Formula & Space group & Functional & Bulk modulus [GPa] \\
\hline
Pd$_{3}$Te$_{2}$ & R32, no. 155 & LDA & 105 \\